DFT results

Q: What does LAK on r2SCAN geometries give for an In atom (neighbours O at 2.06, 2.12, 2.14, 2.21 and 2.29 Å; nearest metal In at 3.12 Å; 2.2 Å from the defect) at an O vacancy (charge +2; the missing O was bonded to 2 In and 1 Ga; nearest metals In at 2.2 Å, In at 2.3 Å, Ga at 2.8 Å, Ga at 3.3 Å and Ga at 3.5 Å) in amorphous In-Ga oxide (In:Ga = 1:2) (remark: such values missed their lab check, which had only other elements; a learned potential made the glass; includes a lasting rearrangement of the glass)?
A: The quadrupole coupling C_Q of ¹¹⁵In is 158 MHz and the field-gradient asymmetry η is 0.39.

Q: What does LAK on r2SCAN geometries give for an In atom (bonded to 5 O; 3.77 Å from the defect) at an O vacancy holding two H (charge 0; as two H on metals; the missing O was bonded to 1 In, 1 Ga and 1 Zn; nearest metals Ga at 1.7 Å, Zn at 2.0 Å, In at 2.6 Å, Zn at 3.0 Å and In at 3.6 Å) in amorphous InGaZnO4 of low density (5.24 g/cm³) (remark: such values missed their lab check, which had only other elements; a learned potential made the glass; includes a lasting rearrangement of the glass)?
A: The quadrupole coupling C_Q of ¹¹⁵In is -348 MHz.

Q: What does HSE06 on r2SCAN geometries give for an In atom (bonded to 6 O; 2.92 Å from the defect) at interstitial H (charge -1; as H on metal; nearest metals Ga at 1.7 Å, In at 2.1 Å, In at 2.1 Å, In at 2.9 Å and Ga at 3.2 Å) in amorphous oxide with a metal composition of In:Ga:Zn = 3:2:1 (remark: such values missed their lab check, which had only other elements; a learned potential made the glass; usually not the lowest form at this charge)?
A: The quadrupole coupling C_Q of ¹¹⁵In is 151 MHz.

Task: estimate the HSE06 on r2SCAN geometries result for an In atom (bonded to 5 O; 2.68 Å from the defect) at interstitial H (charge -1; as a hydroxyl; nearest metals In at 2.6 Å, In at 2.7 Å, In at 2.7 Å, In at 2.8 Å and In at 2.9 Å) in amorphous oxide with a metal composition of In:Ga:Zn = 2:3:1 (remark: such values missed their lab check, which had only other elements; a learned potential made the glass; it may ionize in a larger cell; metals trap two of the electrons, and in HSE06 such forms are almost never as stable as charge +1; includes a lasting rearrangement of the glass).
Answer: quadrupole coupling C_Q of ¹¹⁵In -186 MHz

Q: What does HSE06 on r2SCAN geometries give for an In atom (bonded to 6 O; 3.20 Å from the defect) at an O vacancy (charge +2; the missing O was bonded to 3 In; nearest metals In at 2.3 Å, In at 2.4 Å, In at 2.4 Å, In at 3.2 Å and In at 3.5 Å) in amorphous ternary oxide containing indium and zinc in a mole ratio of 5 to 1 (remark: such values missed their lab check, which had only other elements; a learned potential made the glass)?
A: The quadrupole coupling C_Q of ¹¹⁵In is -116 MHz.

Q: What does r2SCAN meta-GGA give for an In atom (bonded to 6 O; 2.47 Å from the defect) at an O vacancy (charge 0; the missing O was bonded to 4 In; nearest metals In at 1.8 Å, In at 1.9 Å, In at 2.4 Å, In at 2.5 Å and Ga at 3.5 Å) in amorphous ternary oxide containing indium and gallium in a mole ratio of 2 to 1 (remark: such values missed their lab check, which had only other elements; a learned potential made the glass)?
A: The quadrupole coupling C_Q of ¹¹⁵In is 258 MHz and the field-gradient asymmetry η is 0.32.

Task: estimate the LAK on r2SCAN geometries result for an In atom (bonded to 6 O; to 7 O without the defect; 2.58 Å from the defect) at interstitial H (charge +1; as a hydroxyl; nearest metals Ga at 2.5 Å, In at 2.5 Å, In at 2.6 Å, In at 2.6 Å and In at 3.1 Å) in amorphous In-Ga oxide (In:Ga = 3:1) (remark: such values missed their lab check, which had only other elements; a learned potential made the glass).
Answer: quadrupole coupling C_Q of ¹¹⁵In 172 MHz

Task: estimate the r2SCAN meta-GGA result for an In atom (with a share of the trapped electrons; neighbours O at 2.10, 2.15, 2.32 and 2.49 Å; nearest metal Zn at 2.54 Å; 1.97 Å from the defect) at an O vacancy with one H 2.2 Å away (charge -1; as H on metal; the missing O was bonded to 2 In and 1 Zn; the metals nearest to the vacant site are Zn at 1.7 Å, In at 2.0 Å, In at 2.4 Å, Zn at 2.9 Å and Ga at 3.5 Å) in amorphous oxide with a metal composition of In:Ga:Zn = 2:1:2 (remark: such values missed their lab check, which had only other elements; a learned potential made the glass; metals trap two of the electrons, and in HSE06 such forms are almost never as stable as charge +1).
Answer: quadrupole coupling C_Q of ¹¹⁵In -451 MHz and field-gradient asymmetry η 0.44

Q: What does HSE06 on r2SCAN geometries give for an In atom (bonded to 5 O; 3.53 Å from the defect) at an O vacancy holding one H (charge +1; as H on metal; the missing O was bonded to 1 In and 2 Ga; nearest metals Ga at 1.6 Å, In at 2.1 Å, Ga at 2.1 Å, In at 3.5 Å and Ga at 3.7 Å) in amorphous ternary oxide containing indium and gallium in a mole ratio of 1 to 1 (remark: such values missed their lab check, which had only other elements; a learned potential made the glass)?
A: The quadrupole coupling C_Q of ¹¹⁵In is -279 MHz.

Task: estimate the r2SCAN with semicore states result for an In atom (bonded to 5 O at 2.04 to 2.24 Å) in amorphous oxide with a metal composition of In:Ga:Zn = 3:1:1 (defect-free, quenched sample 5) (remark: such values missed their lab check, which had only other elements; a learned potential made the glass).
Answer: quadrupole coupling C_Q of ¹¹⁵In 184 MHz

Task: estimate the HSE06 on r2SCAN geometries result for an In atom (bonded to 5 O; to 6 O without the defect; 2.30 Å from the defect) at an O vacancy (charge +2; the missing O was bonded to 2 In and 1 Zn; nearest metals In at 2.3 Å, Zn at 2.4 Å, In at 2.6 Å, Zn at 2.9 Å and In at 3.1 Å) in amorphous oxide with a metal composition of In:Ga:Zn = 4:1:1 (remark: such values missed their lab check, which had only other elements; a learned potential made the glass; the sign means little, as η is near 1).
Answer: quadrupole coupling C_Q of ¹¹⁵In 407 MHz

Task: estimate the r2SCAN with semicore states result for an In atom (bonded to 5 O at 2.10 to 2.18 Å) in amorphous ternary oxide containing indium and zinc in a mole ratio of 2 to 1 (defect-free, quenched sample 4) (remark: such values missed their lab check, which had only other elements; a learned potential made the glass).
Answer: quadrupole coupling C_Q of ¹¹⁵In -154 MHz